| compound | space group | system | theory | remark | site spin magnetisation (Voronoi-cell integration) [electrons] |
|---|---|---|---|---|---|
| 4H-SiC | P63mc | Ga on Si's site next to Ti on Si's site, 4H polytype, charge 0, spin 1/2, on the hexagonal site of Si and the quasi-cubic site of Si, about Cs symmetry, nucleus: C with 4 Si at 1.89 to 1.90 Å, 3.0 Å from the atom with the most spin, mean of 2 alike | r2SCAN on HSE06 geometries | probably depends on the cell's size | 0.068 |
| ferroelectric orthorhombic hafnia | - | tungsten atom occupying a hafnium lattice site, charge 0, spin 1, about C1 symmetry, nucleus: Hf with 7 O at 2.03 to 2.27 Å, 3.39 Å from the atom with the most spin | PBEsol on HSE06 geometries | the electron may be partly the host's own | 0.010 |